When an O atom (bonded to 2 Ga and 1 Zn; 2.51 Å from the defect) at an O vacancy holding one H (charge -1; as H on metal; the missing O was bonded to 3 Ga; nearest metals Ga at 1.6 Å, Ga at 1.7 Å, Ga at 2.2 Å, Zn at 3.3 Å and Ga at 3.5 Å) in amorphous Ga-Zn oxide (Ga:Zn = 2:1) is calculated with LAK on r²SCAN geometries (remark: such values missed their lab check; a learned potential made the glass; metals trap two of the electrons; the sign means little, as η is near 1), the nuclear quadrupole coupling constant C_Q of ¹⁷O is 4.92 MHz. We ran r2SCAN on an O atom (bonded to 2 In and 2 Zn; 3.28 Å from the defect) at interstitial H (charge -1; as a hydroxyl; nearest metals Ga at 2.5 Å, In at 2.6 Å, In at 2.7 Å, Zn at 2.8 Å and In at 2.8 Å) in amorphous In-Ga-Zn oxide (In:Ga:Zn = 3:1:1) (remark: such values missed their lab check; a learned potential made the glass; it may ionize in a larger cell; metals trap two of the electrons, and in HSE06 such forms are almost never as stable as charge +1) and found that its nuclear quadrupole coupling constant C_Q of ¹⁷O is 2.60 MHz and its quadrupolar asymmetry parameter η_Q is 0.66. When an O atom (bonded to 2 In and 1 Zn at 1.93 to 2.11 Å) in amorphous oxide of In and Zn in the atomic ratio 5:1 (defect-free, quenched sample 7) is calculated with LAK on r²SCAN geometries (remark: such values missed their lab check; a learned potential made the glass), the nuclear quadrupole coupling constant C_Q of ¹⁷O is 5.33 MHz. When an O atom (bonded to 2 In and 2 Ga at 1.85 to 2.63 Å) in a-In–Ga–Zn–O with cation ratio In:Ga:Zn = 3:2:1 (defect-free, quenched sample 3) is calculated with LAK on r²SCAN geometries (remark: such values missed their lab check; a learned potential made the glass), the nuclear quadrupole coupling constant C_Q of ¹⁷O is 3.65 MHz. When an O atom (bonded to 2 In and 1 Ga; 3.03 Å from the defect) at an O vacancy (charge 0; the missing O was bonded to 1 In and 2 Ga; nearest metals Ga at 1.6 Å, In at 1.7 Å, Ga at 1.9 Å, Ga at 3.0 Å and Ga at 3.4 Å) in amorphous oxide of In and Ga in the atomic ratio 1:2 is calculated with HSE06 on r²SCAN geometries (remark: such values missed their lab check; a learned potential made the glass), the nuclear quadrupole coupling constant C_Q of ¹⁷O is 4.43 MHz. When an O atom (bonded to 2 Ga and 1 Zn; 3.12 Å from the defect) at an O vacancy holding one H (charge +1; as H on metal; the missing O was bonded to 2 Ga and 1 Zn; nearest metals Ga at 1.8 Å, Zn at 2.0 Å, Ga at 3.1 Å, Ga at 3.5 Å and Zn at 3.6 Å) in amorphous oxide of Ga and Zn in the atomic ratio 1:1 is calculated with LAK on r²SCAN geometries (remark: such values missed their lab check; a learned potential made the glass), the nuclear quadrupole coupling constant C_Q of ¹⁷O is 6.12 MHz. We ran LAK on r²SCAN geometries on an O atom (bonded to 4 In; 3.20 Å from the defect) at interstitial H (charge -1; as a hydroxyl; nearest metals In at 2.5 Å, In at 2.7 Å, In at 2.7 Å, In at 2.7 Å and In at 2.8 Å) in amorphous oxide of In and Ga in the atomic ratio 2:1 (remark: such values missed their lab check; a learned potential made the glass; metals trap two of the electrons, and in HSE06 such forms are almost never as stable as charge +1; includes a lasting rearrangement of the glass) and found that its nuclear quadrupole coupling constant C_Q of ¹⁷O is -3.47 MHz. When an O atom (bonded to 3 In and 1 Zn; 3.97 Å from the defect) at interstitial H (charge -1; as H on metal; nearest metals In at 1.9 Å, In at 1.9 Å, In at 2.5 Å, In at 3.1 Å and In at 3.4 Å) in amorphous oxide of In and Zn in the atomic ratio 2:1 is calculated with LAK on r²SCAN geometries (remark: such values missed their lab check; a learned potential made the glass; the structure isn't a minimum in HSE06; usually not the lowest form at this charge; includes a lasting rearrangement of the glass), the nuclear quadrupole coupling constant C_Q of ¹⁷O is -2.33 MHz. When an O atom (bonded to 2 In and 1 Ga; 2.33 Å from the defect) at interstitial H (charge -1; as a hydroxyl; nearest metals Ga at 2.4 Å, Ga at 2.4 Å, In at 2.8 Å, Ga at 2.9 Å and Ga at 3.0 Å) in amorphous In-Ga-Zn oxide (In:Ga:Zn = 1:2:1) is calculated with HSE06 on r²SCAN geometries (remark: such values missed their lab check; a learned potential made the glass; it may ionize in a larger cell; metals trap two of the electrons, and in HSE06 such forms are almost never as stable as charge +1; includes a lasting rearrangement of the glass; the sign means little, as η is near 1), the nuclear quadrupole coupling constant C_Q of ¹⁷O is 5.00 MHz. When an O atom (bonded to 1 In, 1 Ga and 1 Zn; 2.90 Å from the defect) at interstitial H (charge +1; as a hydroxyl; nearest metals Ga at 2.4 Å, Ga at 2.6 Å, In at 2.8 Å, In at 3.1 Å and Zn at 3.3 Å) in low-density a-InGaZnO4 model with ρ = 5.24 g·cm⁻³ is calculated with r2SCAN (remark: such values missed their lab check; a learned potential made the glass; includes a lasting rearrangement of the glass), the nuclear quadrupole coupling constant C_Q of ¹⁷O is 5.12 MHz and the quadrupolar asymmetry parameter η_Q is 0.24. We ran HSE06 on r²SCAN geometries on an O atom (bonded to 1 In, 1 Ga and 1 Zn; 2.84 Å from the defect) at interstitial H (charge -1; as H on metal; nearest metals Zn at 1.6 Å, Zn at 1.7 Å, Ga at 3.0 Å, Ga at 3.1 Å and Zn at 3.6 Å) in a-In–Ga–Zn–O with cation ratio In:Ga:Zn = 1:1:4 (remark: such values missed their lab check; a learned potential made the glass; usually not the lowest form at this charge) and found that its nuclear quadrupole coupling constant C_Q of ¹⁷O is 4.50 MHz. We ran r²SCAN with semicore states on an O atom (bonded to 2 Ga and 1 Zn at 1.85 to 1.95 Å) in amorphous Ga-Zn oxide (Ga:Zn = 5:1) (defect-free, quenched sample 6) (remark: such values missed their lab check; a learned potential made the glass) and found that its nuclear quadrupole coupling constant C_Q of ¹⁷O is 5.67 MHz. We ran r2SCAN on an O atom (bonded to 1 In and 2 Ga; 3.37 Å from the defect) at interstitial H (charge +1; as a hydroxyl; nearest metals Ga at 2.4 Å, Ga at 2.5 Å, Ga at 2.6 Å, Ga at 3.0 Å and Ga at 3.4 Å) in amorphous oxide of In and Ga in the atomic ratio 1:5 (remark: such values missed their lab check; a learned potential made the glass) and found that its nuclear quadrupole coupling constant C_Q of ¹⁷O is 6.45 MHz and its quadrupolar asymmetry parameter η_Q is 0.66. We ran r2SCAN on an O atom (bonded to 4 Zn; 2.81 Å from the defect) at an O vacancy with one H 3.2 Å away (charge -1; as H on metal; the missing O was bonded to 4 Zn; the metals nearest to the vacant site are Zn at 1.5 Å, Zn at 1.6 Å, Zn at 2.0 Å, Zn at 2.7 Å and Zn at 3.2 Å) in amorphous oxide of In and Zn in the atomic ratio 1:3 (remark: such values missed their lab check; a learned potential made the glass; it may ionize in a larger cell; metals trap two of the electrons, and in HSE06 such forms are almost never as stable as charge +1) and found that its nuclear quadrupole coupling constant C_Q of ¹⁷O is -0.91 MHz and its quadrupolar asymmetry parameter η_Q is 0.86. We ran r2SCAN on an O atom (bonded to 2 In and 2 Zn; 3.41 Å from the defect) at an O vacancy (charge +2; the missing O was bonded to 2 In and 2 Zn; nearest metals Zn at 1.8 Å, Zn at 2.0 Å, In at 2.4 Å, In at 2.4 Å and Ga at 3.1 Å) in a-In–Ga–Zn–O with cation ratio In:Ga:Zn = 5:1:3 (remark: such values missed their lab check; a learned potential made the glass; includes a lasting rearrangement of the glass) and found that its nuclear quadrupole coupling constant C_Q of ¹⁷O is -2.16 MHz and its quadrupolar asymmetry parameter η_Q is 0.78. When an O atom (bonded to 2 In and 2 Zn; 3.27 Å from the defect) at an O vacancy holding two H (charge 0; as two H on metals; the missing O was bonded to 1 In, 1 Ga and 2 Zn; nearest metals In at 2.1 Å, Zn at 2.1 Å, Zn at 2.1 Å, Ga at 2.5 Å and Zn at 3.4 Å) in a-In–Ga–Zn–O with cation ratio In:Ga:Zn = 1:1:2 is calculated with LAK on r²SCAN geometries (remark: such values missed their lab check; a learned potential made the glass), the nuclear quadrupole coupling constant C_Q of ¹⁷O is -0.91 MHz.